compound	case	theory	remark	isotropic hyperfine coupling constant of ¹⁰⁷Ag [MHz]	b(¹⁰⁷Ag) (A∥ = a + 2b) [MHz]
wurtzite ZnO	Li substituting for Zn next to Ag substituting for Zn, charge -1, spin 1/2, about Cs symmetry, nucleus: Ag with 4 O at 2.02 to 2.31 Å, part of the defect and with the most spin	r2SCAN on HSE06 geometries	transition-metal guests' couplings missed their lab check; the orbital term is left out, and may be large	-23.1	-24.1